Calculated properties

pyrazine-bridged coordination polymer [Cd(NbOF$_5$)(C4H4N2)2] strained by −2%; PBE-D4; pore limiting diameter (PLD) 4.14 Å; host–guest binding energy for CO$_2$ 42.0 kJ/mol; host–guest binding energy for C$_2$H$_2$ 47.3 kJ/mol; E$_b$(Xe) 36.8 kJ/mol
(100)-oriented PtRaP surface (space group P2$_1$/c, #14); r²SCAN; E$_{vac}$ − E$_F$ 1.43 eV
InAu$_3$ (space group Pmmn, #59); r2SCAN+rVV10; magnetic moment per atom 0.00 Bohr magnetons per atom
(111)-oriented Ag$_2$LuLa surface (space group Fm$\bar{3}$m, #225); r²SCAN; surface formation energy 1.03 J m⁻²
isolated Tl atom in bulk Cu subjected to −0.8 GPa at 253 °C; PBEsol energies in the five-frequency model (remark: positive pressure is hydrostatic tension); activation energy E$_a$ of the impurity diffusion coefficient 1.81 eV
aluminum-doped 4H-SiC with a doping concentration of 10^17.8 cm⁻³, annealed at 1200 °C after growth at 1500 °C, an anion share of 0.1 and a hydrogen pressure of 10^−1 bar; r2SCAN (remark: hydrogen from H2 or its compound with the anion, whichever gives it the lower chemical potential); log₁₀ of the valence-band hole concentration in cm⁻³ 17.31; acceptor energy level 0.160 eV; chemical potential excess over saturation -1.21 eV
AlPtK (space group P4/nmm, #129); r2SCAN+rVV10; formation energy per atom -0.54 eV atom⁻¹
CdPdSb (space group F$\bar{4}$3m, #216); PBE; formation energy per atom -0.34 eV atom⁻¹
PbAu$_2$U (space group P4/mmm, #123); r²SCAN; maximum atomic magnetic moment μ$_{max}$ 2.70 μ_B; magnetization 0.00 T; Fermi-level spin polarization magnitude 0.0 %; energy gain of the FM state over the most stable alternative spin configuration -23 meV per magnetic atom
ordered Ba$_{0.5}$Ca$_{0.5}$F$_2$ (space group R$\bar{3}$m, #166); r²SCAN; volume 16.6 A^3/atom
Tl8Sm7InSe16 (space group C2/m), no spin; r2SCAN+rVV10; volume 29.4 A^3/atom
Na$_3$ON$_3$ (space group I4/mcm, #140); r²SCAN; mass density 2.14 g/cm3; energy above the convex hull of competing phases 40 meV atom⁻¹; cohesive energy per atom 3.53 eV atom⁻¹
Rh3SnB (space group P4/mbm); r²SCAN; magnetic moment per atom 0.00 Bohr magnetons per atom
MgCN2 (space group P63/mmc); r²SCAN; volume 10.8 A^3/atom
Tl$_{7}$Sm$_{6}$InSe$_{14}$ (space group R$\bar{3}$, rhombohedral), start: r²SCAN; GW (G0W0 from r2SCAN) (remark: 4f levels left out); computed E$_g$ 1.44 eV
InPt$_2$Lu$_5$ (space group I4/mcm, #140); r²SCAN; volume 24.1 A^3/atom